Relaxed structures from a DFT study of W at the coherent interface of Ir(111) with Ru(0001)

They can include metastable forms and reference structures, such as a clean host or a free molecule. Learned potentials proposed many of the starting structures, and made any amorphous part.

A periodic cell (Ir71Ru48W), relaxed in r2SCAN with the first 24 atoms held:
120
Lattice="8.1561 4.7089 0 -8.1561 4.7089 0 0 0 21.8295" pbc="T T T"
Ru -1.365 2.355 18.34
Ru 1.353 2.355 18.34
Ru 4.072 2.355 18.34
Ru -5.443 4.709 18.34
Ru -2.725 4.709 18.34
Ru -0.006 4.709 18.34
Ru 2.713 4.709 18.34
Ru 5.431 4.709 18.34
Ru 8.15 4.709 18.34
Ru -1.365 7.064 18.34
Ru 1.353 7.064 18.34
Ru 4.072 7.064 18.34
Ir -0.006 1.57 20.512
Ir 2.712 1.57 20.512
Ir -4.084 3.924 20.512
Ir -1.365 3.924 20.512
Ir 1.353 3.924 20.512
Ir 4.072 3.924 20.512
Ir 6.791 3.924 20.512
Ir -2.725 6.279 20.512
Ir -0.006 6.279 20.512
Ir 2.713 6.279 20.512
Ir 5.431 6.279 20.512
Ir 1.353 8.633 20.512
Ir 1.352 0.786 0.929
Ir -2.724 3.14 0.936
Ir -0.006 3.14 0.93
Ir 2.713 3.14 0.932
Ir 5.431 3.138 0.929
Ir -4.083 5.494 0.929
Ir -1.365 5.494 0.929
Ir 1.355 5.495 0.929
Ir 4.073 5.495 0.929
Ir 6.791 5.495 0.929
Ir -0.005 7.849 0.932
Ir 2.714 7.849 0.929
Ir -4.081 2.356 3.149
Ir -1.367 2.356 3.149
Ir 1.352 2.357 3.148
Ir 4.072 2.351 3.149
Ir -5.455 4.717 3.124
Ir -2.724 4.707 3.149
Ir 0.007 4.717 3.125
Ir 2.717 4.712 3.149
Ir 5.432 4.695 3.124
Ir 8.147 4.711 3.149
Ir -1.364 7.061 3.148
Ir 1.358 7.066 3.149
Ir -2.725 1.581 5.379
Ir -0.001 1.566 5.363
Ir 2.711 1.567 5.365
Ir -6.802 3.926 5.365
Ir -4.075 3.919 5.379
Ir -1.376 3.918 5.378
Ir 1.351 3.926 5.365
Ir 4.074 3.924 5.365
Ir 6.787 3.924 5.365
Ir -2.726 6.285 5.363
Ir -0.005 6.276 5.365
Ir 2.707 6.275 5.364
Ir -1.375 0.802 7.579
Ir 1.353 0.784 7.578
Ir -5.424 3.14 7.579
W -2.726 3.139 7.573
Ir -0.026 3.138 7.579
Ir 2.712 3.14 7.58
Ir 5.431 3.14 7.578
Ir -4.074 5.477 7.579
Ir -1.377 5.478 7.579
Ir 1.352 5.494 7.578
Ir 4.082 5.51 7.579
Ir -0.007 7.848 7.58
Ir -0.003 0.001 9.827
Ir -4.078 2.358 9.82
Ir -1.37 2.357 9.82
Ir 1.354 2.352 9.827
Ir 4.074 2.357 9.827
Ir -5.449 4.713 9.83
Ir -2.725 4.704 9.82
Ir 0 4.713 9.829
Ir 2.71 4.71 9.827
Ir 5.432 4.703 9.83
Ir -1.367 7.066 9.827
Ir 1.353 7.061 9.827
Ru -0.006 1.566 12.017
Ru 2.713 1.567 11.999
Ru -4.09 3.924 12.003
Ru -1.367 3.924 12.003
Ru 1.347 3.919 11.999
Ru 4.068 3.927 11.999
Ru 6.789 3.926 11.999
Ru -2.728 6.281 12.017
Ru -0.014 6.276 11.999
Ru 2.705 6.275 12.017
Ru 5.428 6.274 12.003
Ru 1.353 8.628 11.999
Ru -1.368 2.354 14.111
Ru 1.353 2.353 14.11
Ru 4.07 2.355 14.11
Ru -5.446 4.708 14.113
Ru -2.727 4.708 14.111
Ru -0.008 4.708 14.112
Ru 2.709 4.707 14.11
Ru 5.429 4.708 14.113
Ru 8.149 4.707 14.11
Ru -1.367 7.064 14.11
Ru 1.35 7.062 14.11
Ru 4.07 7.062 14.11
Ru -0.008 1.569 16.232
Ru 2.711 1.57 16.23
Ru -4.085 3.923 16.23
Ru -1.368 3.923 16.23
Ru 1.352 3.923 16.23
Ru 4.069 3.923 16.229
Ru 6.79 3.923 16.23
Ru -2.726 6.278 16.232
Ru -0.008 6.279 16.23
Ru 2.711 6.278 16.233
Ru 5.43 6.278 16.23
Ru 1.351 8.632 16.229

A periodic cell (Ir71Ru48W), relaxed in r2SCAN with the first 24 atoms held:
120
Lattice="8.1561 4.7089 0 -8.1561 4.7089 0 0 0 21.8295" pbc="T T T"
Ru -1.365 2.355 18.34
Ru 1.353 2.355 18.34
Ru 4.072 2.355 18.34
Ru -5.443 4.709 18.34
Ru -2.725 4.709 18.34
Ru -0.006 4.709 18.34
Ru 2.713 4.709 18.34
Ru 5.431 4.709 18.34
Ru 8.15 4.709 18.34
Ru -1.365 7.064 18.34
Ru 1.353 7.064 18.34
Ru 4.072 7.064 18.34
Ir -0.006 1.57 20.512
Ir 2.712 1.57 20.512
Ir -4.084 3.924 20.512
Ir -1.365 3.924 20.512
Ir 1.353 3.924 20.512
Ir 4.072 3.924 20.512
Ir 6.791 3.924 20.512
Ir -2.725 6.279 20.512
Ir -0.006 6.279 20.512
Ir 2.713 6.279 20.512
Ir 5.431 6.279 20.512
Ir 1.353 8.633 20.512
Ir 1.356 0.784 0.934
Ir -2.724 3.14 0.932
Ir -0.005 3.14 0.932
Ir 2.713 3.14 0.93
Ir 5.432 3.139 0.93
Ir -4.084 5.494 0.93
Ir -1.365 5.497 0.934
Ir 1.354 5.494 0.93
Ir 4.071 5.493 0.934
Ir 6.792 5.494 0.932
Ir -0.006 7.849 0.93
Ir 2.713 7.849 0.93
Ir -1.364 2.355 3.149
Ir 1.354 2.355 3.143
Ir 4.073 2.356 3.146
Ir -5.444 4.71 3.144
Ir -2.723 4.709 3.144
Ir -0.005 4.709 3.143
Ir 2.715 4.711 3.144
Ir 5.433 4.71 3.144
Ir 8.151 4.71 3.144
Ir -1.365 7.063 3.144
Ir 1.355 7.064 3.146
Ir 4.074 7.064 3.144
Ir -4.095 3.93 5.345
Ir 1.361 3.929 5.345
Ir -1.366 8.622 5.345
Ir -0.009 1.571 5.366
Ir 2.709 1.571 5.365
Ir -1.367 3.921 5.366
Ir 4.074 3.926 5.365
Ir -2.726 6.274 5.365
Ir -0.007 6.275 5.365
Ir 2.715 6.28 5.365
Ir 5.433 6.28 5.366
Ir 1.349 8.634 5.365
Ir -1.366 0.793 7.594
Ir -2.718 3.136 7.594
Ir -0.013 3.135 7.593
Ir 2.712 3.141 7.578
Ir 5.433 3.139 7.577
Ir -6.798 5.491 7.577
Ir -4.086 5.492 7.579
Ir -1.365 5.5 7.577
Ir 1.354 5.493 7.578
Ir 4.067 5.491 7.577
Ir -0.008 7.848 7.579
Ir 2.713 7.85 7.577
Ir -0.016 0.013 9.829
Ir -4.067 2.357 9.829
W -1.365 2.355 9.819
Ir 1.336 2.356 9.829
Ir 4.072 2.354 9.828
Ir -5.444 4.71 9.829
Ir -2.719 4.695 9.829
Ir -0.013 4.694 9.829
Ir 2.713 4.709 9.829
Ir 5.441 4.723 9.829
Ir -1.365 7.063 9.829
Ir 1.353 7.064 9.828
Ru -0.008 1.567 12.001
Ru 2.709 1.569 11.999
Ru -4.085 3.92 11.999
Ru -1.369 3.924 12.001
Ru 1.347 3.921 12
Ru 4.07 3.921 11.998
Ru 6.787 3.926 11.999
Ru -2.73 6.276 11.999
Ru -0.008 6.276 11.999
Ru 2.709 6.278 11.998
Ru 5.425 6.275 12.002
Ru 1.349 8.63 11.999
Ru -4.089 2.36 14.113
Ru -1.367 2.354 14.099
Ru 1.354 2.361 14.113
Ru 4.071 2.354 14.112
Ru -5.446 4.708 14.112
Ru -2.734 4.708 14.113
Ru -0.001 4.707 14.113
Ru 2.712 4.708 14.111
Ru 5.434 4.702 14.113
Ru 8.144 4.702 14.113
Ru -1.368 7.062 14.112
Ru 1.352 7.063 14.112
Ru -0.009 1.57 16.23
Ru 2.712 1.568 16.232
Ru -4.085 3.923 16.233
Ru -1.367 3.922 16.23
Ru 1.351 3.923 16.233
Ru 4.069 3.924 16.233
Ru 6.789 3.925 16.233
Ru -2.725 6.28 16.233
Ru -0.008 6.279 16.232
Ru 2.71 6.277 16.233
Ru 5.431 6.279 16.23
Ru 1.354 8.632 16.232

A slab (Ir71Ru48W), relaxed in r2SCAN with the first 24 atoms held:
120
Lattice="8.1561 4.7089 0 -8.1561 4.7089 0 0 0 32.53" pbc="T T F"
Ru -1.365 2.354 12.793
Ru 1.354 2.354 12.793
Ru 4.073 2.354 12.793
Ru -5.443 4.709 12.793
Ru -2.724 4.709 12.793
Ru -0.005 4.709 12.793
Ru 2.713 4.709 12.793
Ru 5.432 4.709 12.793
Ru 8.151 4.709 12.793
Ru -1.365 7.063 12.793
Ru 1.354 7.063 12.793
Ru 4.073 7.063 12.793
Ir -0.005 1.57 14.965
Ir 2.713 1.569 14.965
Ir -4.083 3.924 14.965
Ir -1.365 3.924 14.965
Ir 1.354 3.924 14.965
Ir 4.073 3.924 14.965
Ir 6.791 3.924 14.965
Ir -2.724 6.278 14.965
Ir -0.005 6.278 14.965
Ir 2.713 6.278 14.965
Ir 5.432 6.278 14.965
Ir 1.354 8.633 14.965
Ru -0.007 1.569 6.504
Ru 2.712 1.569 6.504
Ru -4.084 3.923 6.504
Ru -1.367 3.923 6.504
Ru 1.353 3.923 6.504
Ru 4.071 3.923 6.504
Ru 6.79 3.923 6.504
Ru -2.725 6.278 6.504
Ru -0.007 6.278 6.504
Ru 2.712 6.278 6.504
Ru 5.431 6.278 6.504
Ru 1.352 8.632 6.504
Ru -1.365 2.354 8.545
Ru 1.353 2.354 8.544
Ru 4.072 2.354 8.545
Ru -5.443 4.708 8.546
Ru -2.725 4.708 8.545
Ru -0.006 4.708 8.546
Ru 2.712 4.709 8.545
Ru 5.431 4.708 8.546
Ru 8.15 4.709 8.545
Ru -1.366 7.063 8.544
Ru 1.353 7.063 8.545
Ru 4.072 7.063 8.545
Ru -0.008 1.568 10.675
Ru 2.71 1.568 10.675
Ru -4.086 3.922 10.676
Ru -1.368 3.922 10.676
Ru 1.352 3.922 10.675
Ru 4.07 3.922 10.675
Ru 6.789 3.922 10.675
Ru -2.727 6.277 10.675
Ru -0.008 6.277 10.675
Ru 2.711 6.277 10.675
Ru 5.429 6.277 10.675
Ru 1.351 8.631 10.675
Ir -1.362 0.787 17.211
Ir 1.357 0.785 17.216
Ir -2.723 3.14 17.219
Ir -0.004 3.139 17.211
Ir 2.715 3.14 17.215
Ir 5.434 3.141 17.216
Ir -4.08 5.494 17.211
Ir -1.364 5.495 17.211
Ir 1.355 5.494 17.216
Ir 4.074 5.495 17.211
Ir -0.003 7.849 17.215
Ir 2.716 7.848 17.211
Ir -0.003 0.003 19.435
Ir -4.078 2.357 19.436
Ir -1.364 2.357 19.436
Ir 1.355 2.356 19.435
Ir 4.077 2.355 19.435
Ir -5.45 4.716 19.413
Ir -2.721 4.708 19.436
Ir 0.008 4.716 19.414
Ir 2.717 4.712 19.435
Ir 5.435 4.699 19.413
Ir -1.363 7.063 19.435
Ir 1.359 7.065 19.435
Ir -2.721 1.583 21.666
Ir -0.003 1.571 21.66
Ir 2.716 1.57 21.663
Ir -6.798 3.926 21.663
Ir -4.071 3.92 21.666
Ir -1.372 3.92 21.667
Ir 1.356 3.927 21.663
Ir 4.077 3.927 21.663
Ir 6.793 3.926 21.663
Ir -2.721 6.28 21.66
Ir -0.002 6.279 21.663
Ir 2.716 6.28 21.661
Ir -1.376 0.81 23.869
Ir 1.357 0.788 23.863
Ir -5.414 3.143 23.868
W -2.721 3.141 23.939
Ir -0.027 3.141 23.869
Ir 2.717 3.14 23.858
Ir 5.436 3.14 23.863
Ir -4.067 5.472 23.869
Ir -1.374 5.474 23.869
Ir 1.357 5.495 23.866
Ir 4.091 5.517 23.868
Ir -0.003 7.851 23.858
Ir 1.373 2.351 26.028
Ir 4.072 2.373 26.027
Ir -5.442 4.711 26.044
Ir -0.002 4.711 26.044
Ir 2.706 4.701 26.028
Ir 5.434 4.708 26.044
Ir -1.358 7.081 26.028
Ir 1.343 7.061 26.028
Ir 0.01 9.408 26.027
Ir -4.065 2.365 26.056
Ir -1.377 2.367 26.057
Ir -2.719 4.692 26.057

A slab (Ir72Ru48W), relaxed in r2SCAN with the first 24 atoms held:
121
Lattice="8.1561 4.7089 0 -8.1561 4.7089 0 0 0 32.53" pbc="T T F"
Ru -1.365 2.354 12.793
Ru 1.354 2.354 12.793
Ru 4.073 2.354 12.793
Ru -5.443 4.709 12.793
Ru -2.724 4.709 12.793
Ru -0.005 4.709 12.793
Ru 2.713 4.709 12.793
Ru 5.432 4.709 12.793
Ru 8.151 4.709 12.793
Ru -1.365 7.063 12.793
Ru 1.354 7.063 12.793
Ru 4.073 7.063 12.793
Ir -0.005 1.57 14.965
Ir 2.713 1.569 14.965
Ir -4.083 3.924 14.965
Ir -1.365 3.924 14.965
Ir 1.354 3.924 14.965
Ir 4.073 3.924 14.965
Ir 6.791 3.924 14.965
Ir -2.724 6.278 14.965
Ir -0.005 6.278 14.965
Ir 2.713 6.278 14.965
Ir 5.432 6.278 14.965
Ir 1.354 8.633 14.965
W 5.425 4.706 4.8
Ru -2.724 1.688 6.41
Ru 3.964 3.861 6.41
Ru -1.262 8.574 6.41
Ru 0.016 1.582 6.497
Ru 2.692 1.576 6.501
Ru -4.072 3.935 6.5
Ru -1.382 3.935 6.501
Ru 1.348 3.903 6.501
Ru -2.725 6.253 6.495
Ru 0.009 6.284 6.5
Ru 2.691 6.291 6.495
Ru 1.354 8.613 6.501
Ru 1.359 2.358 8.549
Ru -5.444 4.709 8.548
Ru -2.725 4.703 8.547
Ru -0.006 4.708 8.548
Ru 1.348 7.066 8.547
Ru -0.005 0.008 8.559
Ru -1.358 2.352 8.559
Ru 2.711 4.717 8.557
Ru 5.43 4.708 8.564
Ru -4.078 7.058 8.557
Ru -1.371 7.058 8.556
Ru 4.065 7.06 8.556
Ru -2.727 1.574 10.665
Ru -0.012 1.566 10.687
Ru 2.712 1.568 10.676
Ru -4.088 3.922 10.676
Ru -1.367 3.922 10.675
Ru 1.352 3.924 10.676
Ru 4.065 3.92 10.665
Ru -2.727 6.281 10.688
Ru -0.01 6.277 10.676
Ru 2.714 6.275 10.688
Ru -1.363 8.628 10.665
Ru 1.351 8.633 10.675
Ir -1.363 0.786 17.215
Ir 1.356 0.786 17.215
Ir -5.441 3.141 17.215
Ir -2.722 3.142 17.214
Ir -0.004 3.141 17.215
Ir 2.715 3.141 17.214
Ir 5.434 3.141 17.215
Ir -4.082 5.496 17.215
Ir -1.363 5.496 17.215
Ir 1.356 5.495 17.215
Ir 4.074 5.495 17.215
Ir -0.003 7.849 17.214
Ir -0.002 0.003 19.431
Ir -4.081 2.358 19.431
Ir -1.362 2.358 19.431
Ir 1.357 2.357 19.432
Ir 4.075 2.357 19.431
Ir -5.44 4.712 19.43
Ir -2.721 4.712 19.432
Ir -0.003 4.712 19.43
Ir 2.716 4.712 19.431
Ir 5.435 4.712 19.43
Ir -1.362 7.066 19.431
Ir 1.357 7.066 19.432
Ir -2.722 1.572 21.658
Ir -0.004 1.573 21.658
Ir 2.716 1.573 21.658
Ir -6.8 3.927 21.658
Ir -4.081 3.927 21.658
Ir -1.363 3.927 21.658
Ir 1.356 3.927 21.658
Ir 4.075 3.927 21.658
Ir 6.793 3.927 21.658
Ir -2.722 6.282 21.658
Ir -0.003 6.282 21.658
Ir 2.716 6.282 21.658
Ir -1.362 0.789 23.866
Ir 1.357 0.789 23.865
Ir -5.441 3.143 23.865
Ir -2.722 3.143 23.866
Ir -0.003 3.143 23.865
Ir 2.716 3.143 23.866
Ir 5.434 3.143 23.866
Ir -4.081 5.497 23.865
Ir -1.362 5.497 23.865
Ir 1.356 5.498 23.865
Ir 4.075 5.498 23.866
Ir -0.003 7.852 23.866
Ir -0.003 0.004 26.036
Ir -4.081 2.359 26.036
Ir -1.362 2.359 26.036
Ir 1.356 2.359 26.036
Ir 4.075 2.358 26.036
Ir -5.44 4.713 26.036
Ir -2.722 4.713 26.037
Ir -0.003 4.713 26.036
Ir 2.716 4.713 26.036
Ir 5.435 4.713 26.037
Ir -1.362 7.067 26.036
Ir 1.357 7.067 26.036
